When HgP2 (Pna21) is calculated with DFT (r2SCAN), the hole eff. mass (directional harmonic avg.) is 0.431 m_e, the Hill-averaged shear modulus GH is 33.11 GPa, the Hill Young's modulus EH is 84.45 GPa, the polycrystalline Poisson's ratio ν (Hill average) is 0.275 and the polycrystalline longitudinal sound velocity is 4.117 km s⁻¹.